Simulation summary

At the r2SCAN meta-GGA level, As substituting for Si at the Σ9 (221)[1-10] symmetric tilt grain boundary in diamond-cubic Si (substituting on the most open Si site, charge +1, one solute atom per 1.33 nm²) (remark: not checked against measurements; no finite-size charge correction) shows a segregation energy ΔE_seg from a bulk Si substitutional site (negative if bound) of -0.10 eV.